Task: estimate the HSE06 result for the (11-20) face of Zr4RuAlC2 (space group P-6m2) (6.5 Å film).
Answer: computed band gap 0.00 eV

Task: estimate the r²SCAN result for the (110) face of VNi2Al (space group P4/mmm) (3.7 Å film).
Answer: spin polarisation near the Fermi level 15.92 % and largest spin moment on one atom 1.382 μB

Q: What does SOGGA give for Ni6Ag2SnPb11 (space group Pm)?
A: The density of states within about 0.4 eV of the Fermi level is 0.515 states/eV per atom.

Q: What does AM05 give for purple gold (AuAl2)?
A: The density of states within about 0.4 eV of the Fermi level is 0.298 states/eV per atom.